Task: estimate the rev-vdW-DF2 result for a layer of adsorbed N(CH3)2 on N-terminated ε-TaN(10-11) (surface cell area 1.12 nm²).
Answer: Φ(θ = 3.6 nm⁻²) 3.51 eV, mean Bader partial charge summed over each adsorbate, at 3.6 adsorbates per square nanometer -0.49 e, Φ(θ = 4.5 nm⁻²) 3.35 eV, mean Bader partial charge summed over each adsorbate, at 4.5 adsorbates per square nanometer -0.51 e, Φ(θ = 5.4 nm⁻²) 3.38 eV and mean Bader partial charge summed over each adsorbate, at 5.4 adsorbates per square nanometer -0.52 e

Task: estimate the LAK on r2SCAN geometries result for an O atom (bonded to 1 In, 1 Ga and 2 Zn at 1.82 to 2.17 Å) in amorphous InGaZnO_x (In/Ga/Zn molar ratio 1/3/2) (pristine structure from quench run 2) (remark: such values missed their lab check; a learned potential made the glass).
Answer: C_Q(¹⁷O) -2.96 MHz

Task: estimate the r2SCAN result for V_O + F near the interface of a-Al2O3 on a-InGaZn4O7 (2.2 angstroms inside the InGaZn4O7 (amorphous) from interface 1) (remark: one site in one model; not checked against measurements).
Answer: E_B, positive when bound, relative to interstitial F 7.0 Å deep in amorphous InGaZn4O7, E_F = E_CBM of amorphous InGaZn4O7 1.41 eV

Task: estimate the transition-state theory on optB88-vdW//r2SCAN+rVV10 result for the reaction O-H* + AlEt3 → O-AlEt2* + C2H6 (AlEt3 = triethylaluminium) at a full inhibitor layer of (dimethylamino)trimethylsilane (bound by SiMe3(NMe2) + H* → SiC3H9* + C2H7N; 0.7 per nm²) on methylated amorphous SiO2 (a model of SiOCH), with 2.8 Si-CH3 and 1.4 OH per nm² (1.45 nm² cell, gas at 10 Pa) (remark: not checked against measurements; one patch of a glass that a learned potential made; the slab may have a lower form; with estimated vibrations).
Answer: log10 of the net rate per site in s⁻¹ at 150 °C, for this reaction in the absence of competing ones -7.2, log10 of the net rate per site in s⁻¹ at 250 °C, for this reaction in the absence of competing ones -6.3 and log10 of the net rate per site in s⁻¹ at 350 °C, for this reaction in the absence of competing ones -5.6